DFT results

Within r2SCAN meta-GGA, the L10 TiAl(101) / 7 atomic planes of N-terminated rock-salt TiN(111) / L10 TiAl(101) junction (listed from the bottom up, matched at 2:4:2 surface cells, strained by up to 4%, close-packed rows parallel, the two leads aligned) (remark: an idealized interface) is found to have an interlayer spacing (between the TiN and the upper TiAl) of 1.19 Å, a shortest N-Al distance (between the TiN and the upper TiAl) of 2.00 Å, a shortest N-Ti distance (between the TiN and the upper TiAl) of 2.05 Å, a shortest Ti-Al distance (between the TiN and the upper TiAl) of 2.96 Å and a shortest Ti-Ti distance (between the TiN and the upper TiAl) of 2.95 Å.